According to HSE06 hybrid DFT, the (1 0 0) facet of TiHf2Mg3N6 (C2/m, #12) (19.8 Å thick film) has a surface energy γ of 1.15 J m⁻².
According to GGA-PBEsol, Ni4Pt4PdCo4 (I4/m, #87) has an enthalpy of formation of -0.04 eV atom⁻¹.
According to HISS, a (100) slab of Ga2Sc4O (ca. 8 Å thick, in the ordered crystal's own setting, outermost Sc sites occupied by Y) has a vacuum work function of 3.16 eV.
At the HSE06 hybrid DFT level, In6ZrY9 (P-1, #2) (small pair separation) shows a mean density of states in a window of roughly ±0.4 eV centred on EF of 0.546 states/eV per atom.
At the SG4 level, a Sn dopant on an In site (Sn_In) (site 2 of 5) in GaIn5As2Sb4 (Cm, #8) (1 out of 15) (remark: doubtful) shows a substitution energy E_sub of 0.49 eV.
According to rMS-RPBEl, Ag5Y4Mg (P4/mmm, #123) has a mean density of states in a window of roughly ±0.4 eV centred on EF of 0.665 states/eV per atom.
At the HSE06 hybrid DFT level, N substituting for O (1-fold site) in a sheet of CuSO4 (1 in 16) (remark: not the ground state) shows a calculated widest band gap in the vicinity of the Fermi level of 2.869 eV, a calculated gap between the highest occupied and lowest unoccupied levels of 1.305 eV, a net spin magnetization integrated over the cell of 3 μ_B and a highest spin magnetic moment among all atomic sites of 0.737 μ_B.
According to revTPSS, the (11-20) facet of SnCdCl6 (R-3, #148) (9.4 Å thick film) has an electron affinity of 6.11 eV.
At the GGA-PBEsol level, Hg4STe3 (P-4m2) shows a calculated gap between the highest occupied and lowest unoccupied levels of 0.000 eV.
At the GGA-PBEsol level, Cd2Zr4O (P-1, #2) shows an average volume per atom of 18.8 Å³/atom.
According to r2SCAN-L, an Al dopant on a Sn site (Al_Sn) in Sn2Mo (I4/mcm, #140) (1 out of 16) (remark: doubtful: it includes the strain energy of another functional's geometry) has a substitution energy E_sub of 0.16 eV.
At the r2SCAN meta-GGA level, the (11-20) surface of CaZnPH (R-3m) (4.0 Å film) shows a calculated min. direct gap of 2.310 eV.
According to GGA-PBEsol, RhMoZrHf (F-43m, #216) has a mean density of states in a window of roughly ±0.4 eV centred on EF of 0.814 states/eV per atom.
At the PBEsol+DMFT level, a neutral vacant Ni site (Va_Ni) in NiRh2Ge (Fm-3m, #225) (32-atom supercell) shows a largest lasting magnetic moment of any d shell in the paramagnetic regime of 0.604 μ_B and a largest instantaneous d-electron local moment of 1.196 μ_B.
According to SCAN+rVV10, AuNi2Zr2 (P4/mbm, #127) has a mean density of states in a window of roughly ±0.4 eV centred on EF of 0.619 states/eV per atom.
According to r2SCAN meta-GGA, a (110) slab of InCuAuY (thickness ≈ 10 Å, Ag substituted for the outermost Au) has a vacuum work function of 3.87 eV.